r2SCAN gives AgHgSbS3 (Cmc2_1) a cell volume per atom of 24.9 Å3/atom.
HSE06 predicts that Pb2ZnF6 (P-3m1) has a cell volume per atom of 13.6 Å3/atom.
r2SCAN+U gives LiCuVF7 (C2) a cell volume per atom of 11.2 Å3/atom.
r2SCAN gives MgZnSi2O6 (C2/c) a cell volume per atom of 10.9 Å3/atom.
r2SCAN predicts that U2Pt2Sn (P4/mbm) (without spin polarization) has a cell volume per atom of 21.3 Å3/atom.
r2SCAN predicts that Ba2PdTiO5 (Pmm2) has a cell volume per atom of 14.3 Å3/atom.
r2SCAN predicts that RbScCl3 (P6_3/mmc) has a cell volume per atom of 27.3 Å3/atom.
PBE predicts that Y2ReOs3 (P6_3/mmc) (without spin polarization) has a cell volume per atom of 18.3 Å3/atom.
r2SCAN+rVV10 predicts that Ca2ZrTe4 (Cmmm) has a cell volume per atom of 34.1 Å3/atom.
vdW-DF3-opt2 gives InAlTe3 (C2/m) a cell volume per atom of 33.8 Å3/atom.
r2SCAN+U+rVV10 gives MgNi(OH)6 (P1) a cell volume per atom of 6.8 Å3/atom.
r2SCAN predicts that V2CH2 (P-3m1) has a cell volume per atom of 7.3 Å3/atom.